crystal, symmetry, method, remark, result
cesium platinum sulfide (Cs2Pt3S4), "Fmmm, no. 69", HSE06, -, calculated minimum direct band gap 2.76 eV; calculated band gap including spin-orbit coupling 2.59 eV; calculated minimum vertical band gap in the presence of SOC 2.74 eV
ThB4O8, "C2/c, no. 15", HSE06, -, calculated minimum direct band gap 6.97 eV; calculated band gap including spin-orbit coupling 6.85 eV; calculated minimum vertical band gap in the presence of SOC 6.92 eV
Ag2Ga2TeS3, C2, HSE06, -, calculated minimum direct band gap 1.91 eV; calculated band gap including spin-orbit coupling 1.87 eV; calculated minimum vertical band gap in the presence of SOC 1.87 eV
KAlP2S7, C2, HSE06, -, calculated minimum direct band gap 3.70 eV; calculated band gap including spin-orbit coupling 3.67 eV
rubidium silver lanthanum chloride (RbAgLaCl5), "C2/c, no. 15", HSE06, -, calculated minimum direct band gap 4.97 eV; calculated band gap including spin-orbit coupling 4.95 eV; calculated minimum vertical band gap in the presence of SOC 4.95 eV
C13H17NO2S, "P-1, no. 2", HSE06, -, calculated minimum direct band gap 4.21 eV; calculated band gap including spin-orbit coupling 4.15 eV
silver indium selenide (AgIn3Se5), "P1, no. 1", HSE06, -, calculated minimum direct band gap 1.37 eV; calculated band gap including spin-orbit coupling 1.32 eV
C14H20CuN10O8, "P-1, no. 2", r²SCAN+rVV10, -, calculated minimum direct band gap 1.98 eV
2H-CuFeO2, "P63/mmc, no. 194", r²SCAN+U, -, calculated minimum direct band gap 1.10 eV
K3IF8, "I4/mmm, no. 139", r2SCAN, -, calculated minimum direct band gap 4.73 eV; calculated band gap including spin-orbit coupling 4.07 eV
Sm2Bi2Ti3O12, I4/mmm, HSE06, 4f levels left out, calculated minimum direct band gap 4.00 eV; calculated band gap including spin-orbit coupling 3.66 eV; calculated minimum vertical band gap in the presence of SOC 3.98 eV
magnesium nickel palladium oxide (Mg3Ni3PdO8), "R-3m, no. 166", HSE06, -, calculated minimum direct band gap 3.61 eV
C9H9NO2, P-1, HSE06, -, calculated minimum direct band gap 3.99 eV; calculated band gap including spin-orbit coupling 3.97 eV
α-Y2Si2O7, "P-1, no. 2", HSE06, -, calculated minimum direct band gap 6.68 eV; calculated band gap including spin-orbit coupling 6.54 eV
CaP2, P21/c, HSE06, -, calculated minimum direct band gap 1.84 eV; calculated band gap including spin-orbit coupling 1.52 eV
potassium rhodium chloride (K3Rh2Cl9), "P63/mmc, no. 194", HSE06, -, calculated minimum direct band gap 2.94 eV; calculated band gap including spin-orbit coupling 2.88 eV
NaAgO, I4/mmm, HSE06, -, calculated minimum direct band gap 2.62 eV; calculated band gap including spin-orbit coupling 2.39 eV
Li2TlBi3S6, C2/m, HSE06, -, calculated minimum direct band gap 0.85 eV; calculated band gap including spin-orbit coupling 0.35 eV; calculated minimum vertical band gap in the presence of SOC 0.35 eV
strontium niobium oxide (Sr4Nb2O9), "P1, no. 1", HSE06, -, calculated minimum direct band gap 4.59 eV; calculated band gap including spin-orbit coupling 4.59 eV
lanthanum magnesium arsenide (LaMg3As3), "Pnma, no. 62", HSE06, -, calculated minimum direct band gap 0.95 eV; calculated band gap including spin-orbit coupling 0.87 eV
Li-Nb-Co-Al compound LiNbCoAl, "F-43m, no. 216", HSE06, -, calculated minimum direct band gap 1.57 eV; calculated band gap including spin-orbit coupling 0.92 eV
rubidium ytterbium iodide (RbYbI3), "Pnma, no. 62", HSE06, -, calculated minimum direct band gap 3.13 eV; calculated band gap including spin-orbit coupling 2.53 eV; calculated minimum vertical band gap in the presence of SOC 2.53 eV
potassium beryllium gallium arsenide (KBeGaAs2), "C2/m, no. 12", HSE06, -, calculated minimum direct band gap 1.51 eV; calculated band gap including spin-orbit coupling 1.45 eV
C8H10BLiO10, P-1, HSE06, -, calculated minimum direct band gap 4.59 eV; calculated band gap including spin-orbit coupling 4.57 eV